Calculated properties

Compound, Symmetry, System, Theory, Remark, Result
ZrMoSe3Te, P3m1, at 2 GPa, LDA, -, volume 21.1 Å³/atom
monoclinic ordered HgTeSe0.5S1.5, #8, -, LDA, -, hole mass (harmonic mean over directions) 0.652 m_e
tetragonal RuAl, #99, at the lattice parameters of AgAl, r2SCAN, "doubtful: a control may not isolate what it is meant to, or may not be quite as described", mean distance to the nearest neighbour 2.522 Å; mean distance from the Ru site to its 12 nearest neighbours 2.668 Å
monoclinic W3Ge5As, #5, -, HISS, -, computed band gap 0.00 eV